Simulation summary

Compound & Symmetry & Functional & Remark & Energy of mixing from Ga8Te5Se3 and Ga8Te5S3 in the Pm structure [meV/atom] \\
\hline
monoclinic ordered GaTe0.625Se0.125S0.25 & #6 & HSE06+D3(BJ) & doubtful: it includes the strain energy of another functional's geometry & 1.408 \\